Simulation summary

compound, symmetry, theory, V/N [Å^3/atom]
BeNi, Pm-3m, r²SCAN, 8.7